First-principles data

HSE06+D3(BJ) predicts that SO$_3$ (P2$_1$/c) (biaxially strained by +1% in the (001) plane) has a calculated band gap of 7.5 eV.
r2SCAN+SOC gives SnAu$_3$ (Pmmn) a calculated band gap of 0.0 eV.
DFT-PBEsol predicts that Zn$_2$HgCd$_2$Te$_5$ (I$\bar{4}$m2) has a calculated band gap of 0.5 eV.
DFT (r2SCAN) predicts that FeMnGe (Pmmn) (biaxially strained by +0.8% in the (001) plane) has a calculated band gap of 0.0 eV.
DD-RSH-CAM gives TlK$_2$PO$_4$ (Imm2) (biaxially strained by +1.5% in the (001) plane) a calculated band gap of 6.8 eV.
hybrid DFT (HSE06) gives InNiLa$_2$Mg (P4/mmm) (under +4.5% shear between [110] and [001]) a calculated band gap of 0.0 eV.
hybrid DFT (HSE06) predicts that Co3Si (Pm-3m) (spins alternating (111) planes) has a calculated band gap of 0.0 eV. When Co3Si (phase not stated) is measured, the band gap is 0 eV (metallic, no gap).
DFT-PBEsol gives SnPt$_2$Ca$_5$ (I4/mcm) a calculated band gap of 0.0 eV.
hybrid DFT (HSE06) gives BiSc$_2$Y$_2$Se$_3$ (Cmmm) a calculated band gap of 0.0 eV.
hybrid DFT (HSE06) predicts that Ni$_2$Se$_3$ (R$\bar{3}$m) (in the Pd$_2$Se$_3$ lattice) has a calculated band gap of 0.0 eV.
WC predicts that InAlN2 (P3m1) has a calculated band gap of 0.6 eV. Measurements on Al0.5In0.5N (alloy, wurtzite, P63mc) find an optical gap of 2.56 eV (film, sputtered on sapphire, degenerate n-type 10^20-10^21 cm-3, Burstein-Moss shifted).
DFT (r2SCAN) gives AlZn$_2$AgSc$_4$ (C2) a calculated band gap of 0.0 eV.
LAK predicts that Ta8Nb2Pd (C2/m) has a calculated band gap of 0.0 eV.
DFT (r2SCAN) predicts that PtW$_8$ (I4/mmm) (8 GPa) has a calculated band gap of 0.0 eV.
hybrid DFT (HSE06) predicts that Ge$_2$Te$_3$ (P$\bar{3}$1m) (+1.5% uniaxial deformation along [0001], cell otherwise fixed) has a calculated band gap of 0.0 eV.
WC gives SnCdAg$_2$SSe$_3$ (Amm2) a calculated band gap of 0.0 eV.
HSE06@PBE gives AlGa$_2$P$_3$ (Cm) (4 GPa) a calculated band gap of 2.2 eV.
hybrid DFT (HSE06) predicts that Ga$_5$CoU (P4/mmm) (uniaxial strain ε = +3% along [001]) has a calculated band gap of 0.0 eV. Experiment gives unstrained Ga5CoU (P4/mmm) a band gap of 0 eV (a metal, no gap).
hybrid DFT (HSE06) gives V$_3$Mg$_2$O$_8$ (C2/m) (biaxially strained by +1.5% in the (001) plane) a calculated band gap of 2.0 eV.
GW (G₀W₀@HSE06) predicts that Sb$_4$S$_3$Se$_2$Te (P3m1) has a calculated band gap of 0.8 eV.
LAK gives Li$_9$NTe$_3$ (Pm$\bar{3}$m) a calculated band gap of 2.7 eV.
vdW-DF-cx gives Ti2Ir5Mn (Amm2) a calculated band gap of 0.0 eV.
hybrid DFT (HSE06) gives Au$_2$Cu$_3$Pd$_3$ (Cmmm) (+2% equibiaxial strain in (001), other strain components zero) a calculated band gap of 0.0 eV.
CAM-B3LYP predicts that ZnHg$_2$CdTe$_4$ (I$\bar{4}$) (biaxially strained by -1.6% in the (001) plane) has a calculated band gap of 3.0 eV.